Calculations on the V_{Nb}⁰ defect (site 7 of 7) in Nb13Rh3 (Amm2, No. 38) (32-atom supercell, Nb-rich conditions) with DFT (PBEsol) yield a defect formation energy of 2.89 eV. Calculations on the V_{Co}⁰ defect in TiCo2Cu (P4/mmm, No. 123) (32-atom cell, μ_i = μ_i(pure element)) with DFT (r2SCAN) (remark: doubtful) yield a defect formation energy of 1.60 eV. With DFT (r2SCAN), we obtain for the O_{i}⁰ defect in ordered Sn0.1Ge0.9 (Imm2, No. 44) (30-atom supercell, Ge-rich conditions) a defect formation energy of -1.44 eV. With DFT (r2SCAN), we obtain for a neutral Pd vacancy (site 2 of 5) in ZrPd14Au (P4/mmm) (32-atom cell, from the pure elements) a defect formation energy of 1.01 eV. With SevenNet-l3i5 (machine-learned potential), we obtain for the V_{Cd}⁰ defect (site 4 of 6) in Cd6ZnS4Se3 (R3m, No. 160) (42-atom cell, μ_i = μ_i(pure element)) a defect formation energy of 3.31 eV. With SevenNet-l3i5 (machine-learned potential), we obtain for a neutral N vacancy (site 3 of 5) in Zr5V2C2N5 (P1) (28-atom cell, from the pure elements) a defect formation energy of 3.10 eV. With DFT (PBEsol), we obtain for the Mg_{Hg}⁰ defect (site 2 of 2) in MgCdHgTe3 (P-4m2, No. 115) (24-atom cell, μ_i = μ_i(pure element)) a defect formation energy of -1.34 eV. With DFT (PBEsol), we obtain for the Ni_{Sb}⁰ defect (4-fold site) in Ca2MgNi4Sb3 (P-4m2, No. 115) (30-atom cell, μ_i = μ_i(pure element)) a defect formation energy of 2.45 eV. With vdW-DF2, we obtain for the Au_{Ag}⁰ defect in SrAu2AgZn2 (P-3m1, No. 164) (36-atom cell, μ_i = μ_i(pure element)) (remark: doubtful: it includes the strain energy of another functional's geometry) a defect formation energy of -0.19 eV. With DFT (r2SCAN), we obtain for the V_{Co}⁰ defect in CoPd6Zn (P4/mmm, No. 123) (32-atom cell, μ_i = μ_i(pure element)) a defect formation energy of 1.20 eV. Calculations on a neutral Ir-on-Sc antisite in Sc2IrInO8 (Cmmm) (24-atom cell, from the pure elements) with PET-OMat-S (machine-learned potential) yield a defect formation energy of 6.07 eV. Calculations on a neutral Rb vacancy in RbFeSe2 (C2/c) (32-atom cell, from the pure elements) with DFT (r2SCAN) yield a defect formation energy of 3.44 eV. With DFT (PBEsol), we obtain for the V_{Ge}⁰ defect in KGeH3 (Pmn2_1, No. 31) (40-atom cell, μ_i = μ_i(pure element)) a defect formation energy of 0.89 eV. Calculations on the V_{Y}⁰ defect (3-fold site) in Y3Si (Pnma, No. 62) (32-atom supercell, Y-rich conditions) with SOGGA11 (remark: doubtful: it includes the strain energy of another functional's geometry) yield a defect formation energy of 1.52 eV. Calculations on the V_{Mg}⁰ defect in MgYAgCu (F-43m, No. 216) (32-atom cell, μ_i = μ_i(pure element)) with DFT (PBEsol) (remark: doubtful) yield a defect formation energy of 2.01 eV. With DFT (r2SCAN), we obtain for the Mg_{Au}⁰ defect (3-fold site) in MgAuP (P3m1, No. 156) (24-atom cell, μ_i = μ_i(pure element)) a defect formation energy of -0.55 eV. Calculations on the In_{Ga}⁰ defect (site 2 of 2) in In3Ga2Al2P7 (R3m, No. 160) (42-atom cell, μ_i = μ_i(pure element)) with DFT (PBEsol) yield a defect formation energy of 0.30 eV. With SCAN, we obtain for the V_{W}⁰ defect (site 1 of 2) in Ti2W3N5 (P-6m2, No. 187) (40-atom cell, μ_i = μ_i(pure element)) (remark: doubtful: it includes the strain energy of another functional's geometry) a defect formation energy of 2.81 eV. With PET-OMat-S (machine-learned potential), we obtain for the V_{N}⁰ defect (site 1 of 2) in Ti4N3 (I4/mmm, No. 139) (35-atom supercell, Ti-rich conditions) a defect formation energy of 0.04 eV. With DFT (r2SCAN), we obtain for the V_{Hg}⁰ defect in Cd2HgSe3 (P2_1, No. 4) (24-atom cell, μ_i = μ_i(pure element)) a defect formation energy of 2.61 eV. With DFT (PBEsol), we obtain for the V_{P}⁰ defect (site 3 of 8) in ordered In0.25Ga0.625Al0.125P (P3m1, No. 156) (48-atom cell, μ_i = μ_i(pure element)) a defect formation energy of 1.74 eV. Calculations on a neutral Ga vacancy (next to 2 As and 2 Sb) in InGa3As3Sb (Amm2) (32-atom cell, from the pure elements) with r2SCAN+SOC (remark: doubtful: it includes the strain energy of another functional's geometry) yield a defect formation energy of 2.73 eV. With MACE-MPA-0 (machine-learned potential), we obtain for a neutral H interstitial in Pd2P (P31m) (27-atom cell, P-rich) a defect formation energy of 0.52 eV. Calculations on the V_{Ca}⁰ defect in ordered Sr0.5Ca0.5Ni2Sn (P-6m2, No. 187) (32-atom cell, μ_i = μ_i(pure element)) with hybrid DFT (HSE06) (remark: doubtful: it includes the strain energy of another functional's geometry) yield a defect formation energy of 3.26 eV.